formula	space group	system	method	remark	computed electronic band gap of the surface [eV]
BiGaAl2O6	No. 15	(110) face, O-terminated, with Bi beneath	DFT-r2SCAN	-	3.22
LaMnTeO6	No. 15	(001) face, terminated by a half-occupied layer of La, with O beneath	r2SCAN+U	-	1.34
La3InTe6	No. 36	(110) face, Te-terminated, with LaTe beneath	r2SCAN+rVV10	-	1.20
La3YO6	No. 148	(14-50) face, O-terminated, with LaO beneath	DFT-r2SCAN	-	2.72
CaC2O4	Pmna	(001) surface, ending in CaO over 2 O	DFT-r2SCAN	-	3.59
SrZnPdF6	P312	(0001) surface, ending in half a plane of ZnPd over 3 F	DFT-r2SCAN	-	2.37
VO(S2O7)(SO4)	P-1	(001) surface, ending in O over 2 O	r2SCAN+rVV10	The electron affinity lies outside the usual range, so it may be wrong	0.23
Ni2Te3O8	No. 15	(100) face, terminated by a half-occupied layer of O, with a half-occupied layer of Te, a half-occupied layer of O and O beneath	r2SCAN+U	-	2.58
Na3Ca3AlP4	No. 186	(21-30) face, terminated by Na (out of NaCa), with Ca, Na (out of NaAlP), P, P, Ca, Na, P, AlP (out of NaAlP), Ca (out of NaCa) and NaCa beneath	DFT-r2SCAN	-	1.30
tin(II) sulfide	No. 63	(001) face, SnS-terminated, with SnS beneath	r2SCAN+rVV10	-	0.85
Ca6Te5Se	No. 12	(010) face, Ca2Te2-terminated, with Ca2TeSe beneath	r2SCAN+rVV10	-	1.46
rubidium iron diphosphate	No. 14	(010) face, terminated by a half-occupied layer of O, with O, O, O, FePO, P, Rb, O, O, O, O, Rb, P, FePO, O, O, O and 2 O beneath	r2SCAN+U	-	1.95